DFT results

PBE+D3(BJ) run on InAlO2 (indium aluminum oxide) (P4/mmm, no. 123) finished: density = 5.063 g/cm³, mean distance to the nearest neighbour = 2.069 Å, lattice constant a = 3.640 Å, lattice constant c = 4.301 Å, mean distance from the In site to its 8 nearest neighbours = 2.817 Å